Computed values

r²SCAN+rVV10 gives the band of the Hf-N stretch of NH2 bonded to Hf (mixed with the rock of NH2 bonded to Hf; one mode per cell) at the reacting site after the step O-HfI3* + NH3 → O-HfI2(NH2)* + HI (earlier: HfI4 binds at O-H and loses I as HI) on low-cristobalite SiO2(101) (single-silanol coverage: 4.9 nm⁻²) (1.6 nm² supercell) (remark: the product may have lower forms) an avg. bond length (stretching bonds) of 2.043 Å, a longitudinal interatomic force constant (Cartesian IFC) of the bond of 16.6 eV/Å² and a proportion of the band due to the named motion of 58 %.